HSE06 on r²SCAN geometries predicts that an O atom (bonded to 3 In and 1 Zn; 2.76 Å from the defect) at interstitial H (charge -1; as H on metal; nearest metals Zn at 1.6 Å, In at 1.9 Å, Zn at 2.9 Å, In at 3.1 Å and Ga at 3.2 Å) in a-InGaZnO4 (cooling rate 270 K/ps) (remark: such values missed their lab check; a learned potential made the glass; usually not the lowest form at this charge) has a quadrupole coupling C_Q of ¹⁷O of 1.37 MHz.